crystal	space group	theory	result
ordered Rb0.5K0.5Ba0.5Sr0.5Cl3	R3	PET-OMAD-S+D3(BJ) (machine-learned potential)	VRH shear modulus G 9.32 GPa; E_Hill 24.52 GPa; elastic tensor component C11 36.92 GPa; elastic tensor component C12 24.72 GPa; elastic tensor component C13 13.91 GPa; elastic tensor component C33 27.03 GPa
Au2AgZn	P4/mmm	PET-MAD-S 1.6 (machine-learned potential)	VRH shear modulus G 21.58 GPa; E_Hill 60.63 GPa; elastic tensor component C11 119.8 GPa; elastic tensor component C12 96.97 GPa; elastic tensor component C13 99.87 GPa; elastic tensor component C33 122.9 GPa
MnNb	Pm-3m	PET-OMat-S (machine-learned potential)	VRH shear modulus G 87.71 GPa; E_Hill 230.7 GPa; elastic tensor component C11 384.6 GPa; elastic tensor component C12 119.2 GPa; elastic tensor component C44 66.09 GPa; ν_VRH 0.315
LaBr2Cl	Cmcm	hybrid DFT (HSE06)	VRH shear modulus G 5.76 GPa; E_Hill 14.59 GPa; maximum zone-centre vibrational frequency of the computational cell 227.9 cm-1; ν_VRH 0.266; polycrystalline longitudinal elastic wave velocity vl 2.100 km/s; transverse sound velocity vt of the polycrystalline aggregate 1.186 km/s